Simulation summary

## 3R-moly disulfide (space group R3m)
PBEsol results
calculated minimum direct energy gap: 1.774 eV

## SnGeSe2 (space group Pmc21), sheet, 1 layer
PBE0@PBE results
calculated minimum direct energy gap: 2.339 eV

## SnSSe (space group P2_1/m)
HSE06@PBE results
calculated minimum direct energy gap: 1.675 eV

## BiSbSeTe2 (space group R3m)
HSE06@PBE results
remark: doubtful: the gap is so narrow that the bands may be crossed or inverted
calculated minimum direct energy gap: 0.029 eV

## yttrium trichloride (YCl3) (space group C2/m), nanosheet, layer count 2
HSE06@PBE results
calculated minimum direct energy gap: 6.421 eV

## ordered Sc0.5Al0.5N (space group I4_1/amd), (001) surface plane, slab thickness = 4.2 Å
LAK results
calculated minimum direct energy gap: 1.418 eV

## Ba2AgSb (space group Fm-3m), (110) surface plane, slab thickness = 11.6 Å
PBE0@PBE results
calculated minimum direct energy gap: 1.257 eV

## ordered In0.5Al0.5N (space group R3m), (11-20) surface plane, slab thickness = 6.6 Å
HSE06@PBE results
calculated minimum direct energy gap: 2.158 eV
experiment: In0.5Al0.5N (alloy, wurtzite, P63mc): optical gap 2.56 eV (film, sputtered on sapphire, degenerate n-type 10^20-10^21 cm-3, Burstein-Moss shifted)

## potassium fluoride (KF) (space group Fm-3m), (001) surface plane, slab thickness = 5.4 Å
PBE0@PBE results
calculated minimum direct energy gap: 7.663 eV
experiment: bulk KF (NaCl structure, Fm-3m): band gap 11.0 eV (approximate value)

## diamond cubic elemental silicon (space group Fd-3m)
HSEsol results
calculated minimum direct energy gap: 3.305 eV
experiment: smallest direct gap 3.4 eV (300 K)

## CdS (space group P63/mmc)
GLLB-SC results
calculated minimum direct energy gap: 1.591 eV
experiment: CdS (P63mc): band gap 2.4 eV (bulk)

## Al2CS (space group R3m), (11-20) surface plane, slab thickness = 10.4 Å
HSE06@PBE results
calculated minimum direct energy gap: 1.822 eV

## ordered Cd0.5Zn0.5Te (space group P3m1), (11-20) surface plane, slab thickness = 4.4 Å
HSE06@PBE results
calculated minimum direct energy gap: 3.188 eV

## SrCaPCl (space group P4/mmm), (110) surface plane, slab thickness = 6.1 Å
PBEsol results
calculated minimum direct energy gap: 1.028 eV

## P-aurous bromide, nanosheet, layer count 2
HSE06 results
calculated minimum direct energy gap: 2.703 eV

## monoclinic InGaO3 (space group C2/m), (100) surface, 19.1 Å film
PBE0@PBE results
calculated minimum direct energy gap: 4.106 eV
experiment: bulk InGaO3 (β-Ga2O3 type, C2/m): band gap 3.3 eV (approximate)